DFT results

Compound, Symmetry, Theory, Remark, Result
Mg2Ni3Ir, P63/mmc, DFT (r2SCAN), -, colour CIELAB (L*) 82; colour CIELAB (a*) 1; colour CIELAB (b*) 2; colour CIELAB (C*) 3
Ti₆C₃N₂, "C2/m, monoclinic", DFT (r2SCAN), -, elastic constant (C46) 0.5 GPa
trolleite (Al₄(PO₄)₃(OH)₃), -, DFT (r2SCAN), -, energy of formation -2.60 eV/atom
Li₂InSn, "Pmmn, orthorhombic", DFT (r2SCAN), -, volume 20.0 Å³/atom
Y₂PdAl₈, "P4/mmm, tetragonal", DFT (r2SCAN), -, colour CIELAB (L*) 80; colour CIELAB (a*) -1; colour CIELAB (b*) -3; colour CIELAB (C*) 3
Ta₂Fe₇, "Fmmm, orthorhombic", DFT (r2SCAN), -, nearest neighbours (Fe–Fe) 2.32 Å; nearest neighbours (Ta–Fe) 2.73 Å
C15H14Cl2CuN6O2, P-1, r2SCAN+rVV10, -, distance to the next valence band of its spin 0.11 eV; distance to the valence top of the other spin 0.01 eV
strontium orthogermanate, "Fddd, orthorhombic", DFT (r2SCAN), -, hole mass (along b) 2.8 m_e; hole mass (along a) 2.8 m_e; hole mass (along c) 3.5 m_e
Mg₈IrPt₂, "C2/m, monoclinic", DFT (r2SCAN), "metallic, and in good metals electrons carry most of the heat", bulk over shear modulus 2.52; longitudinal sound speed 3.89 km/s; transverse sound speed 1.98 km/s; mean sound speed 2.22 km/s; Debye temperature 252 K; minimum lattice thermal conductivity 0.63 W/(m K)
BiSc₃N₂, "P6₃/mmc, hexagonal", hybrid DFT (HSE06), -, calculated band gap with spin-orbit coupling 0.00 eV
CH3EuO7S, P43, r2SCAN+rVV10, -, "electrons per atom (filled shells, C 2p) 1.9; band centre from the valence band top (filled shells, C 2p) -5.81 eV; electrons per atom (filled shells, S 3p) 1.2; band centre from the valence band top (filled shells, S 3p) -6.14 eV; electrons per atom (filled shells, O 2p) 4.8; band centre from the valence band top (filled shells, O 2p) -3.00 eV"
Ti₅Mn₄Al, "P4/mmm, tetragonal", DFT (r2SCAN), -, calculated band gap 0.00 eV
C₄H₄Br₂CuN₈O₆, "P2₁/c, monoclinic", r2SCAN+rVV10, -, gap slope with pressure 19.5 meV/GPa; calculated gap slope with log volume -0.49 eV; calculated least direct gap slope with log volume -0.40 eV; hydrostatic bulk modulus 25.2 GPa
CaAu6Ga, P4/mmm, DFT (r2SCAN), -, energy of formation -0.33 eV/atom
Mg₄Se₃S, "R3m, rhombohedral", r2SCAN+rVV10 shifted to the HSE06 gap, -, onset of direct absorption at 1 per μm 3.74 eV; calculated onset above band gap 0.05 eV; onset of direct absorption at 10 per μm 4.91 eV; direct absorption at 589 nm 0.00 per μm; efficiency of an ideal solar cell 0.5 μm thick by direct absorption 0.4 %
MnCuZn₂, "Fm3̄m, cubic", DFT (r2SCAN), -, mean Bader basin volume (Mn) 12.3 Å³; mean Bader basin volume (Cu) 13.5 Å³; mean Bader basin volume (Zn) 13.6 Å³